Calculated properties

We ran LDA on TiAg2K2S4 (P1) and found that its mean atomic volume is 23 Å3/atom.

We ran HSE06 on Sn4GeSi3 (R3m) (remark: doubtful: the average over energy may be far from the value at the Fermi level itself, and can even change the other way) and found that its electronic DOS in a window of about ±0.4 eV centered on the Fermi energy is 0.145 states/eV per atom.

When ZnMg5O6 (Pmmm) is calculated with DD-RSH-CAM, the theoretical widest DOS gap near the Fermi level E_F is 7.199 eV and the theoretical E_gap (HOMO-LUMO) is 7.199 eV.

When Ga substituting for B in YB6 (Pm-3m) (1 in 24) is calculated with PBEsol, the energy of substitution is 3.3 eV.

When Ru substituting for Pt in PtTe (R-3m) (1 in 14) is calculated with HSE06, the electronic DOS in a window of about ±0.4 eV centered on the Fermi energy is 0.406 states/eV per atom.

When Ag substituting for Hg in Cr2HgSe4 (I4_1/amd) (1 of 4 replaced) is calculated with r2SCAN, the energy of substitution is 0.3 eV.

We ran SevenNet-l3i5 (machine-learned potential) on a (111)-oriented Sn2Ti6O surface (Fm-3m) (4.8 Å thick layer) and found that its surface formation energy is 1.3 J/m^2.

We ran PET-OMat-S (machine-learned potential) on Pd3PtTe8 (P-3m1) and found that its C44 is 24.51 GPa, its Hill-averaged Poisson ratio is 0.292, its polycrystalline longitudinal sound velocity is 3.272 km/s, its v_t (polycrystal) is 1.773 km/s and its Debye temperature from elastic wave velocities is 200.0 K.